First-principles data

According to r2SCAN, tetragonal SrAu4Zn2 (I4/mmm) has a volume of 19 Å³ per atom.

At the r²SCAN+rVV10 level, monoclinic CuNiFeTe3 (P21/m) shows a volume of 22 Å³ per atom.

At the r2SCAN level, Ba2Ni2Ge2N (C2/m) shows a volume of 22 Å³ per atom.

At the r2SCAN level, CaScIO6 (P-31c) shows a volume of 13 Å³ per atom.

According to r2SCAN, Y2NiIn8 (P4/mmm) has a volume of 23 Å³ per atom.

At the r²SCAN+rVV10 level, trigonal N2H4·H2O (P3121) shows a volume of 8 Å³ per atom.

At the r2SCAN level, monoclinic Na2TiOS2 (P21/c) shows a volume of 20 Å³ per atom.

At the r2SCAN level, monoclinic YZrTaN3 (P21/m) shows a volume of 12 Å³ per atom.